Calculated properties

Formula, Space group, System, Theory, Remark, Result
Pd₂MgAs, -, "(001)-oriented film, film thickness ~8 Å, plane indexed on the ordered lattice, In replacing the outermost Mg atoms", DFT-HSE06, -, DOS within ~0.2 eV of E_F 0.330 states/eV per atom
trigonal IrTiSi, P31m, "W_Ti, substituted fraction x = 1/9", DFT-HSE06, -, substitution energy E_sub 2.25 eV
cubic OsBa₂H₆, Fm3̄m, "neutral Vac_Os, 36-atom supercell", SCAN, -, M_tot per cell 2 μB; maximum spin magnetic moment on a single atom 0.553 μB
triclinic ordered Sn₀.₈Ge₀.₂S₀.₉Se₀.₁, P1, "neutral Vac_S (site 9 of 9), 40-atom supercell, referenced to the pure elements", DFT-HSE06, doubtful: it includes the strain energy of another functional's geometry, defect formation enthalpy ΔH_f 1.87 eV
(101̄0) rhombohedral Bi₂AsTe surface, R3̄m, 5.2-Å-thick slab, DFT-r2SCAN, -, average nearest-neighbor distance ⟨d_NN⟩ 2.820 Å; height difference between the highest and lowest nuclei in the film 3.272 Å; min. internuclear distance 2.707 Å
rhombohedral YC₃O₆H₃, R3m, "N_O (2-fold site), substituted fraction x = 1/12", DFT-r2SCAN, -, lattice parameter a 10.42 Å; c-axis lattice parameter 3.931 Å; average nearest-neighbor distance at the doped site 1.272 Å; volume change per atom 0.851 %
rhombohedral SiSb₂Te₄, R3̄m, "isolated sheet, 1 ML", rev-vdW-DF2, -, electron affinity 4.28 eV
(100) monoclinic Ni₂Co₇Ir surface, C2/m, 18.7-Å-thick slab, DFT (LDA), -, total magnetic moment per atom 1.24 μB per atom
rhombohedral AgNa₄I₅, R3̄m, -, PET-OMat-S (machine-learned potential), -, compression modulus 17 GPa
GaAuCa, -, "(100)-oriented film, film thickness ~8 Å, plane indexed on the ordered lattice, Ba replacing the outermost Ca atoms", OFR2, -, DOS within ~0.2 eV of E_F 0.574 states/eV per atom
Sn3TeSe3, P21/m, "neutral Se vacancy (4-fold site), 28-atom cell", BEEF-vdW, -, DOS within ~0.4 eV of E_F 0.348 states/eV per atom
monoclinic LaTeO₄F, C2/m, "neutral Vac_O (site 3 of 3), 28-atom supercell", DFT-HSE06, -, calculated maximum gap around the Fermi energy 4.132 eV; calculated gap between the highest occupied and lowest unoccupied levels 4.132 eV